DFT results

N$_2$H$_4$(ads) → 2 NH$_2$(ads) on Ru(10$\bar{1}$1); optB88-vdW//rev-vdW-DF2 (remark: not checked against measurements); reaction energy (each species adsorbed separately) -2.13 eV
uncovered Mo(110) surface, reaction Cl* + AlMe2* → AlMe2Cl (ligand's removal by a reducing agent's fragment; following AlMe2Cl → AlMe2* + Cl*; the grafted Al is bonded to three Mo of the surface), surface supercell of 1.12 nm²; r2SCAN+rVV10 (remark: not checked against measurements); reaction energy (to the separated products) 2.76 eV; reaction energy (to the adsorbed products, before desorption) 0.48 eV; desorption energy of the gaseous product 2.28 eV
the reaction SiBr2Cl* → SiBrCl* + Br* on Si-terminated TaSi2(10-12); r2SCAN+rVV10//rev-vdW-DF2 (remark: not checked against measurements); reaction energy (each species adsorbed separately) -0.44 eV
uncovered Ir(111) surface, reaction GeH4 → GeH3* + H* (dissociative adsorption), surface supercell of 1.02 nm²; RPBE//r2SCAN+rVV10 (remark: not checked against measurements); reaction energy (from the separated reactants to the product, at the best site found) -0.82 eV
the reaction AlBr2* → AlBr* + Br* on Al-terminated Al3Ti(110); r2SCAN+rVV10//rev-vdW-DF2 (remark: this method puts whole depositions too far uphill); reaction energy (each species adsorbed separately) 0.33 eV
the reaction C2H5* → CH3* + CH2* on Si-terminated hexagonal MoSi2(10-11); r2SCAN+rVV10//rev-vdW-DF2 (remark: not checked against measurements); reaction energy (each species adsorbed separately) -0.37 eV
clean (100) surface of TiN, reaction thiophene → C4H3S* + H* (by C-H scission, with the H going to the surface's N), supercell area of 1.16 nm²; r2SCAN+rVV10 (remark: not checked against measurements; its electronic state is in doubt); reaction energy (from the separated reactants to the adsorbed products) 0.07 eV
amorphous SiO$_2$ film surface with an areal OH density of 4.1/nm², reaction [C2H3O2]* + RuCp2 → C5H5* + [C2H3O2]Ru(C5H5) (RuCp2 = bis(cyclopentadienyl)ruthenium) at a full inhibitor layer of acetic acid (bound by AcOH + OH* → C2H3O2* + H2O; 3.4 per nm²), supercell area of 1.45 nm²; HSE06-D3(BJ)//r2SCAN+rVV10 (remark: not checked against measurements; one patch of a glass that a learned potential made; the slab has a lower form); reaction energy (from the separated reactants to the adsorbed products) 1.43 eV
amorphous Al$_2$O$_3$ film surface with an areal OH density of 7.2/nm², reaction O-H* + MoO2Cl2 → O-MoO2Cl* + HCl at a full inhibitor layer of ethanethiol (bound by EtSH + OH* → C2H5S* + H2O; 4.5 per nm²), supercell area of 1.11 nm²; r2SCAN+rVV10 (remark: not checked against measurements; one patch of a glass that a learned potential made; the separated products may be too high; the slab has a lower form); reaction energy (from the separated reactants to the separated products) 0.00 eV
dissociation of adsorbed SiF$_2$N(CH$_3$)$_2$ into adsorbed N(CH$_3$)$_2$ and SiF$_2$ on Si-terminated C49 TiSi$_2$(021) (lattice parameters a < c < b); RPBE//rev-vdW-DF2 (remark: not checked against measurements); reaction energy (each species adsorbed separately) -0.31 eV
amorphous HfO$_2$ film surface with an areal OH density of 6.7/nm², reaction [CH3O3S]* + HfCp(NMe2)3 → NMe2* + [CH3O3S]Hf(C5H5)(NMe2)2* (HfCp(NMe2)3 = (cyclopentadienyl)tris(dimethylamido)hafnium) at a full inhibitor layer of methanesulfonic acid (bound by MeSO3H + OH* → CH3SO3* + H2O; 4.2 per nm²), less one molecule per cell,, supercell area of 1.19 nm²; optB88-vdW//r2SCAN+rVV10 (remark: not checked against measurements; one patch of a glass that a learned potential made; the reference layer relaxed to a lower form); reaction energy (from the separated reactants to the adsorbed products) -0.71 eV